{"formula": "Pt/InAs(100) interface", "xc": "r²SCAN", "interfacial energy [J m⁻²]": -0.119}
{"formula": "Au/Rh", "xc": "r²SCAN", "interfacial energy [J m⁻²]": 0.715, "separation work per unit interface area [J m⁻²]": 2.43}
{"formula": "Ru2Si on ZnS(001)", "xc": "r²SCAN", "interfacial energy [J m⁻²]": 0.794}
{"formula": "Eu/Cd₂SeTe(001) interface", "xc": "r²SCAN", "interfacial energy [J m⁻²]": -5.31}
{"formula": "Ba/CdSe(0001) interface", "xc": "r²SCAN", "interfacial energy [J m⁻²]": -3.88}
{"formula": "Y3Si5 on Ga2AsSb(110)", "xc": "r²SCAN", "interfacial energy [J m⁻²]": -0.105}
{"formula": "Os/Ga₂AsSb(001) interface", "xc": "r²SCAN", "interfacial energy [J m⁻²]": 1.68}
{"formula": "CoSi₂/InP(110) interface", "xc": "r²SCAN", "interfacial energy [J m⁻²]": 1.53}
{"formula": "MoSi2 on Si(111)", "xc": "r²SCAN", "interfacial energy [J m⁻²]": 1.71}
{"formula": "Al/ZnS(001) interface", "xc": "r²SCAN", "interfacial energy [J m⁻²]": 0.225}
{"formula": "NiSi/BeTe(001) interface", "xc": "r²SCAN", "interfacial energy [J m⁻²]": 1.63}
{"formula": "Pd₂Si/BP(001) interface", "xc": "r²SCAN", "interfacial energy [J m⁻²]": 1.06}
{"formula": "TiAl/InGaAs₂(001) interface", "xc": "r²SCAN", "interfacial energy [J m⁻²]": 0.299}
{"formula": "Sb/Si(100) interface", "xc": "r²SCAN", "interfacial energy [J m⁻²]": 0.512}
{"formula": "La/SiGe(100) interface", "xc": "r²SCAN", "interfacial energy [J m⁻²]": -2.47}
{"formula": "Fe₃Ge/Ge(100) interface", "xc": "r²SCAN", "interfacial energy [J m⁻²]": 1.97}